Simulation summary

formula & symmetry & system & functional & remark & result & measured \\
\hline
cubic Pd1 Te2 & Pa$\bar{3}$ & neutral Te vacancy (VTe), tellurium-rich, 24 atoms/cell & PET-OMat-S (machine-learned potential) & - & ΔE$_f$ 0.9 eV & - \\
monoclinic Al1 As4 Ga3 & Cm & neutral Ga vacancy (VGa) (site 1 of 3), 32-atom simulation cell, with respect to the elemental phases & PBE+D3(BJ) & doubtful: it includes the strain energy of another functional's geometry & ΔE$_f$ 3.4 eV & - \\
(100) orthorhombic Ge1 Sc2 Se1 Te3 surface & Imm2 & thickness t = 11.4 Å & PW91 & - & calculated E$_{gap}$ 0.5 eV & - \\
trigonal Ga3 In1 Se2 Te2 & P3m1 & neutral Te vacancy (VTe) (site 1 of 2), supercell of 32 atoms & PBE+D3(BJ) & - & mean radial displacement of the defect's first coordination shell (positive outward) -0.224 Å; max. displacement of host atoms 0.234 Å & - \\
rhombohedral Fe3 Ga1 O6 & R3 & - & PBEsol & - & E$_f$ -1.4 eV atom⁻¹ & - \\
(11$\bar{2}$0) trigonal Ge1 Si2 Sn1 surface & P3m1 & 4.1 Å layer with hydrogen surface passivation & PET-OMAD-S (machine-learned potential) & - & surface formation energy with respect to the bulk and H$_2$ molecules 0.216 J m⁻² & - \\
trigonal Ge9 Si3 Sn4 & P3m1 & - & LDA & - & E$_f$ 0.1 eV atom⁻¹ & - \\
triclinic Ga4 Ru3 & P$\bar{1}$ & Hg dopant on a Ga site (HgGa) (6-fold site), doped at 1 in 20, biaxially strained by -0.5% in the (100) plane & PBEsol & - & cell parameter a 4.047 Å; unit-cell edge length b 5.072 Å; c 6.207 Å; average of the 6 shortest interatomic distances from the doping site 2.792 Å; volume change per atom 0.412 % & - \\
monoclinic Ge1 N8 Si5 & Pm & - & HSE06@PBE & - & calculated width of the largest electronic gap close to E$_F$ 5.439 eV; calculated gap between the highest occupied and lowest unoccupied levels 5.439 eV & - \\
orthorhombic Si1 Sn1 & Cmc2$_1$ & - & PET-MAD-S 1.6 (machine-learned potential) & - & Γ-point frequency of the computational cell's topmost phonon branch 339.9 cm⁻¹; alloy formation energy referenced to the P63/mmc phases of silicon and tin 159.1 meV/atom & - \\
monoclinic C4 Ge1 Si3 Sn2 & Cm & neutral C vacancy (VC) (site 2 of 4), 30-atom simulation cell, with respect to the elemental phases & AM05 & doubtful: it includes the strain energy of another functional's geometry & ΔE$_f$ 0.9 eV & - \\
(10$\bar{1}$0) trigonal Al3 In1 N6 Sc2 surface & P31m & thickness t = 14.8 Å & PBEsol & - & mean NN distance 1.923 Å; film thickness measured between the outermost atomic centers 13.48 Å; minimum interatomic distance 1.814 Å & - \\
orthorhombic Nb2 Sn1 V1 & Ama2 & - & PET-MAD-S 1.6 (machine-learned potential) & - & polycrystalline transverse sound velocity 2.437 km/s; Debye temperature derived from elastic moduli 313.8 K & - \\
InSbTe3 & - & sheet & PBE+D3(BJ) & doubtful: the average over energy may be far from the value at the Fermi level itself, and can even change the other way & near-Fermi-level density of states (DOS, window half-width ≈ 0.4 eV) 0.167 states/eV per atom & - \\
rhombohedral Ga1 In1 Se1 Te1 & R3m & 2D form, 3 monolayers & PBE+D3(BJ) & - & mean NN distance 2.635 Å; out-of-plane distance between the outermost atoms 21.77 Å; mean spacing of neighbouring layers 8.274 Å & - \\
hexagonal Mo1 S4 Ta1 & P$\bar{6}$m2 & Nb dopant on a Mo site (NbMo), site fraction 1/4 & r2SCAN+rVV10 & doubtful & near-Fermi-level density of states (DOS, window half-width ≈ 0.4 eV) 0.422 states/eV per atom & - \\
tetragonal S1 Se1 & P4/mmm & - & WC & - & near-Fermi-level density of states (DOS, window half-width ≈ 0.2 eV) 0.478 states/eV per atom; average band velocity magnitude at E$_F$ 14.57 10⁵ m/s & - \\
(010) monoclinic Al4 As1 Sb3 surface & Cm & thickness t = 4.3 Å & LDA & - & valence band maximum below the vacuum level 5.4 eV & - \\
GaAlAsBi & R3m & - & PBE+D3(BJ) & - & near-Fermi-level density of states (DOS, window half-width ≈ 0.2 eV) 0.090 states/eV per atom & - \\
rhombohedral Al2 Ga1 In1 O6 & R3 & - & r2SCAN+D4 & - & polycrystalline shear modulus in the Voigt-Reuss-Hill approximation 110.9 GPa; VRH Young's modulus 286.0 GPa; Γ-point frequency of the computational cell's topmost phonon branch 711.8 cm⁻¹; Poisson's ratio (Voigt–Reuss–Hill average) 0.289; longitudinal sound velocity v$_l$ (polycrystalline) 8.079 km/s; polycrystalline transverse sound velocity 4.398 km/s & - \\
(10$\bar{1}$0) wurtzite ZnSe surface & - & thickness t = 14.0 Å & PBE & - & surface energy 0.3 J m⁻² & ZnSe (F-43m): surface energy = 0.6 J/m² ((110) face, fracture energy, fracture experiments) \\
MnP-type NiSi & Pnma & (001) surface, 8.4 Å film & PBE & - & mean NN distance 2.278 Å; film thickness measured between the outermost atomic centers 6.937 Å; minimum interatomic distance 2.243 Å & - \\
monoclinic O8 Si3 Sn1 & C2/m & - & rVV10 & - & calculated width of the largest electronic gap close to E$_F$ 3.491 eV; calculated gap between the highest occupied and lowest unoccupied levels 3.491 eV & - \\
rhombohedral C2 Si1 Ta1 & R3m & neutral Si vacancy (VSi), supercell of 28 atoms & optB88-vdW & - & near-Fermi-level density of states (DOS, window half-width ≈ 0.4 eV) 0.276 states/eV per atom & - \\